HSE06 run on Ca5Bi3O12 in #189, neutral vacancy on the O sublattice (V_O) (5-fold site), 40-atom supercell, referenced to the pure elements (remark: doubtful: it includes the strain energy of another functional's geometry) finished: ΔE_f = 1.1 eV
HSE06 run on In2Ga4AlSb7 in Imm2, Se substituting for Sb (next to 1 Ga and 3 In), 1 in 14 finished: calculated maximum bandgap in the neighbourhood of the Fermi energy = 0.420 eV, calculated E_LUMO − E_HOMO = 0.000 eV
LDA run on ScNi4Zn in #216, neutral Zn on the Ni site (Zn_Ni), 24-site supercell finished: near-Fermi-level density of states (DOS, window half-width ≈ 0.4 eV) = 0.709 states/eV per atom
PBEsol run on Pb2STe in #160, (11-20)-oriented surface, 6.4 Å thick film finished: surface formation energy = 0.3 J/m^2
r2SCAN run on Ru3Pt4NiAl4 in Cm, neutral Al vacancy (next to 4 Pt and 3 Ru), 36-atom cell finished: mean outward displacement of first-shell atoms from the defect site = -0.085 angstrom, maximum host-atom displacement = 0.139 angstrom
GW (G₀W₀@r²SCAN) run on BaZnS2O8 in #147, neutral vacancy on the O sublattice (V_O) (4-fold site), 36-site supercell finished: calculated maximum bandgap in the neighbourhood of the Fermi energy = 7.488 eV, calculated E_LUMO − E_HOMO = 7.488 eV
WC run on CuAgGaAlTe4 in #5 (remark: doubtful: the gap is so narrow that the bands may be crossed or inverted) finished: calculated E_gap = 0.0 eV
HISS run on Hf3ZrMn2GaSb2 in #38 (remark: not the ground state; doubtful: it relaxed to a cell whose proportions differ from the given one's by over 8%) finished: net magnetic moment μ = 0.8 μB per atom
PBEsol+DMFT run on Ir2RhCo4Ni in #123, neutral vacancy on the Ir sublattice (V_Ir) (next to 8 Co and 4 Rh), 32-site supercell finished: largest local d moment surviving at long times in the paramagnet = 0.741 μB, maximum equal-time d-shell moment = 1.636 μB
PBEsol run on KGa3 in #22, neutral vacancy on the Ga sublattice (V_Ga) (4-fold site), 24-site supercell finished: mean outward displacement of first-shell atoms from the defect site = -0.558 angstrom, maximum host-atom displacement = 0.561 angstrom
TM run on La3In2Ga in #164, (10-10)-oriented surface, 4.7 Å thick film (remark: doubtful: it includes the strain energy of another functional's geometry) finished: surface formation energy = 1.1 J/m^2
HSE06 run on Ag8Ga in I4/mmm, (100) surface, 8.5 Å film finished: near-Fermi-level density of states (DOS, window half-width ≈ 0.2 eV) = 0.292 states/eV per atom